Computed values

formula & method & remark & result \\
\hline
LiC (011)/cubic C (100) & r2SCAN+rVV10 with HSE06 band edges & - & band offset VBM(film) − VBM(substrate) -2.88 eV; band offset CBM(film) − CBM(substrate) -3.54 eV \\
GaN covered by a-AlLuO$_{3}$ & dielectric-dependent PBE0 & a learned potential made the glass & calculated insulator band gap 6.40 eV \\